Calculated properties

WNbS2Te2, Cl_S center (next to 2 Nb and 1 W) in a sheet, 1-in-12 replacement by r²SCAN+SOC (remark: doubtful: the cells may differ in a second way, such as a distortion that only some of them made, so their differences needn't come from the stated change) => WF 4.97 eV
Ti3ZrSe8, Al_Ti center in a sheet, 1-in-9 replacement by DFT-PBEsol => WF 5.57 eV
Bi2SnHg(110) surface (Fm-3m, cubic), slab thickness = 8.1 Å by r²SCAN+SOC => WF 4.09 eV
Hf2MnRh (P4/mmm), (110) surface, 8.9 Å film by DFT-HSE06 (remark: doubtful) => WF 4.04 eV
AlZrMg, (10-10) slab, thickness ≈ 14 Å, indices referred to the ordered cell by DFT-HSE06 => WF 3.96 eV
V3Te2 (I4/mmm, tetragonal), isolated sheet, 1-layer by MS-PBEl => WF 3.88 eV
PdSnSe2 (R-3m), (11-20) surface, 7.9 Å film by DFT-PBEsol => WF 4.54 eV
MnSc2Ge2(100) surface (P4/mbm, tetragonal), slab thickness = 9.8 Å by HISS (remark: not the ground state) => WF 3.30 eV
TiHfSiGe(010) surface (P21/m, monoclinic), slab thickness = 7.4 Å by DFT-r2SCAN => WF 3.78 eV
Sc3GeS2(001) surface (Immm, orthorhombic), slab thickness = 22.3 Å by DFT-HSE06 => WF 2.49 eV
InSb2Te4, neutral Te_In center in a sheet, supercell of 28 atoms by DFT-HSE06 => WF 4.66 eV
Ga2AgAsSe2(100) surface (I-4m2, tetragonal), slab thickness = 6.0 Å by vdW-DF3-opt2 => WF 4.87 eV
Sn2Te2Se, S substituting for Se in a sheet, 1 in 7 by DFT-PBEsol => WF 4.84 eV
Rh4Ni (I4/m), (101) surface, 9.4 Å film by r²SCAN+rVV10 => WF 4.65 eV
In3BiSe (P21/m), (100) surface, 13.0 Å film by DFT-r2SCAN => WF 4.44 eV
AlGaAu2Ba(100) surface (I-4m2, tetragonal), slab thickness = 4.5 Å by WC => WF 3.29 eV
NiRhP(100) surface (P4/nmm, tetragonal), slab thickness = 8.7 Å by BEEF-vdW => WF 5.19 eV
Zn4PtLa5(110) surface (P4/mmm, tetragonal), slab thickness = 10.5 Å by r²SCAN+SOC => WF 2.87 eV
PtIr2, (010) slab, ~12 Å thick, outermost Ir replaced by Co by TM => WF 5.00 eV
W3B(010) surface (Cmcm, orthorhombic), slab thickness = 4.6 Å by DFT-r2SCAN => WF 4.82 eV
Ru6WTi5, (001) slab, t_film ≈ 13 Å, surface ∥ parent {110}_cubic, outermost Ru → Rh by SG4 => WF 4.34 eV
Ti4Nb3 (I4/mmm), (001) surface, 11.1 Å film by DFT-r2SCAN => WF 3.69 eV
C14 HfFe2 (P63/mmc), (10-10) surface, 8.4 Å film by DFT-r2SCAN => WF 3.93 eV
Ni2TaS3 (P21/m, monoclinic), isolated sheet, 1-layer by r²SCAN+D3(BJ) => WF 5.44 eV
Zn2Mg2Sr(100) surface (I4/mmm, tetragonal), slab thickness = 13.3 Å by optB88-vdW => WF 3.49 eV
In4CuY5(110) surface (P4/mmm, tetragonal), slab thickness = 9.9 Å by DFT-r2SCAN => WF 3.47 eV
Sn2NiPd(10-10) surface (P-3m1, trigonal), slab thickness = 10.4 Å by DFT-HSE06 (remark: doubtful) => WF 4.36 eV
WRhPt (I4mm), (100) surface, 6.9 Å film by DFT-PBEsol => WF 4.71 eV
Ga6La(101) surface (P4/nbm, tetragonal), slab thickness = 11.8 Å by HSE12s => WF 4.21 eV
NiPd2Sb6(10-10) surface (P-31m, trigonal), slab thickness = 22.9 Å by DFT-r2SCAN => WF 4.69 eV
FeB2, (10-10) film, about 10 Å thick, with Co for the outermost Fe by DFT-PBEsol => WF 4.85 eV
MoNb2ZrN4(11-20) surface (P3m1, trigonal), slab thickness = 7.5 Å by DFT-PBEsol => WF 3.91 eV